Computed values

Q: What does r²SCAN give for a neutral indium-site vacancy (next to 4 Sb) in In₃Al₃PSb₅ (No. 156) (36-atom host supercell)?
A: The mean outward NN displacement Δr around the defect is -0.439 angstrom and the largest displacement of a host atom is 0.513 angstrom.

Task: estimate the r²SCAN result for a neutral indium-site vacancy in Hf-Zr-In compound HfZr₆In (No. 123) (32-atom host supercell).
Answer: mean outward NN displacement Δr around the defect 0.008 angstrom and largest displacement of a host atom 0.029 angstrom

Task: estimate the r²SCAN result for a neutral sodium-site vacancy (site 3 of 3) in sodium lutetium chloride Na₃LuCl₆ (No. 146) (30-atom host supercell).
Answer: mean outward NN displacement Δr around the defect 0.085 angstrom and largest displacement of a host atom 0.111 angstrom

Q: What does r²SCAN give for a neutral nitrogen-site vacancy (site 3 of 4) in hafnium titanium nitride HfTi₅N₆ (No. 123) (48-atom host supercell)?
A: The mean outward NN displacement Δr around the defect is 0.070 angstrom and the largest displacement of a host atom is 0.078 angstrom.

Q: What does r²SCAN give for a neutral niobium-on-aluminum antisite in Nb-Pd-Al compound NbPd₂Al (No. 123) (32-atom host supercell)?
A: The mean outward NN displacement Δr around the defect is 0.038 angstrom and the largest displacement of a host atom is 0.073 angstrom.

Task: estimate the r²SCAN result for a neutral As vacancy (next to 2 Nb, 3 P and 1 Ta) in Ta2Nb2As5P3 (Cm) (36-atom cell).
Answer: mean outward NN displacement Δr around the defect 0.015 angstrom and largest displacement of a host atom 0.195 angstrom

Task: estimate the r²SCAN result for a neutral N vacancy (site 4 of 7) in YSc3Al3N7 (Cm) (42-atom cell).
Answer: mean outward NN displacement Δr around the defect 0.067 angstrom and largest displacement of a host atom 0.114 angstrom

Q: What does r²SCAN give for a neutral germanium-site vacancy (site 5 of 10) in Ge₁₀Si₅C (No. 1) (32-atom host supercell)?
A: The mean outward NN displacement Δr around the defect is -0.159 angstrom and the largest displacement of a host atom is 0.238 angstrom.

Q: What does r²SCAN give for a neutral cadmium-site vacancy in ordered Cd₀.₂₅Hg₀.₇₅Te (No. 121) (32-atom host supercell)?
A: The mean outward NN displacement Δr around the defect is -0.244 angstrom and the largest displacement of a host atom is 0.248 angstrom.

Task: estimate the HSE06 result for a neutral sulfur-site vacancy (site 4 of 6) in Zn₇S₆Se (No. 160) (42-atom host supercell).
Answer: mean outward NN displacement Δr around the defect -0.237 angstrom and largest displacement of a host atom 0.516 angstrom

Q: What does HSE06 give for a neutral F vacancy in CsHgAlF6 (P312) (27-atom cell)?
A: The mean outward NN displacement Δr around the defect is 0.412 angstrom and the largest displacement of a host atom is 0.995 angstrom.

Q: What does r²SCAN give for a neutral Ti vacancy (site 3 of 4) in Ti9ZnIn2 (P4/mmm) (24-atom cell)?
A: The mean outward NN displacement Δr around the defect is 0.022 angstrom and the largest displacement of a host atom is 0.093 angstrom.

Task: estimate the r²SCAN result for a neutral silicon-site vacancy (site 8 of 10) in ordered Ge₀.₅Si₆.₅C (No. 8) (32-atom host supercell).
Answer: mean outward NN displacement Δr around the defect 0.107 angstrom and largest displacement of a host atom 0.549 angstrom

Task: estimate the PBEsol result for a neutral yttrium-on-platinum antisite in Y-Pt-Ni compound YPt₂Ni₃ (No. 191) (36-atom host supercell).
Answer: mean outward NN displacement Δr around the defect 0.084 angstrom and largest displacement of a host atom 0.204 angstrom

Q: What does HSE06 give for a neutral scandium-site vacancy in magnesium scandium tantalum oxide Mg₂ScTaO₆ (No. 146) (40-atom host supercell)?
A: The mean outward NN displacement Δr around the defect is 0.145 angstrom and the largest displacement of a host atom is 0.258 angstrom.

Q: What does r²SCAN give for a neutral magnesium-site vacancy (next to 2 Ca, 9 Mg and 1 Pd) in Ca-Mg-Pd compound CaMg₁₁Pd (No. 2) (26-atom host supercell)?
A: The mean outward NN displacement Δr around the defect is -0.033 angstrom and the largest displacement of a host atom is 0.405 angstrom.